Simulation summary

According to DD-PBE0 on HSE06 geometries, a pair made of a substitutional iron impurity at the gallium site and a missing nitrogen atom in GaN (charge +2, spin 2, about Cs symmetry, nucleus: Ga with 4 N at 1.94 to 1.97 Å, 3.03 Å from the atom with the most spin, mean of 2 alike) has a quadrupole coupling eQVzz/h of ⁶⁹Ga of 6.27 MHz and a net spin on the atom (in its Voronoi cell) of 0.007 electrons.

According to r²SCAN on HSE06 geometries, a substitutional zinc impurity at the gallium site in β-Ga2O3 (charge +1, spin 1, on the Ga site with 4 O at a mean 1.84 Å, about Cs symmetry, nucleus: Ga with 4 O at 1.81 to 1.91 Å, 1.91 Å from the atom with the most spin, mean of 2 alike) has a quadrupole coupling eQVzz/h of ⁶⁹Ga of 27.6 MHz and a net spin on the atom (in its Voronoi cell) of -0.006 electrons.

At the DD-PBE0 on HSE06 geometries level, Si on Ga's site next to Zn on Ga's site in InGaZnO4 in P2/m (Ga and Zn ordered in rows, charge +1, spin 1/2, about C1 symmetry, nucleus: Ga with 5 O at 1.85 to 2.14 Å, 1.94 Å from the atom with the most spin) shows a quadrupole coupling eQVzz/h of ⁶⁹Ga of 18.2 MHz and a net spin on the atom (in its Voronoi cell) of -0.010 electrons.

At the HSE level, a pair made of a substitutional gallium impurity at the zinc site and a missing zinc atom in ZnO (charge 0, spin 1/2, about C1 symmetry, nucleus: Ga with 4 O at 1.80 to 1.90 Å, part of the defect, 4.77 Å from the atom with the most spin) shows a quadrupole coupling eQVzz/h of ⁶⁹Ga of -21.8 MHz, a field-gradient asymmetry η of 0.55 and a net spin on the atom (in its Voronoi cell) of 0.000 electrons.